| Compound | Space group | Theory | Volume [Å³ per atom] |
|---|---|---|---|
| monoclinic WNbTe4 | Cm, #8 | r2SCAN+rVV10 | 26 |